Compound  Symmetry  System  Functional  Remark  Result
trigonal Hg1 S2 Zn1  P3m1  under uniaxial strain of +0.8% in the [0001] direction  PBE  -  a-axis length 4.012 Å; unit cell dimension c 6.739 Å; crystal density 5.834 g/cc; mean NN distance 2.424 Å; shortest Zn–neighbor distance in the first coordination shell 2.353 Å; distance from Zn to its farthest first-shell neighbor 2.428 Å
hcp Ru  P63/mmc  -  PET-MAD-S 1.6 (machine-learned potential)  without LO-TO splitting  top zone-centre optical mode 228 cm⁻¹
TaMo3SeTe7  P3m1  -  PBEsol  doubtful  electronic DOS in a window of about ±0.4 eV centered on the Fermi energy 0.281 states/eV per atom
orthorhombic C1 Hf4 N4 Zr1  Imm2  -  MACE-MPA-0 (machine-learned potential)  -  average volume per atom 11.9 Å³ per atom